Calculated properties

compound, symmetry, functional, result
Sn2AgSe3, "Immm, No. 71", PBEsol, E_form -0.34 eV per atom
ScGe2, "Cmcm, No. 63", HSE06, cell volume per atom 18.3 Å³ per atom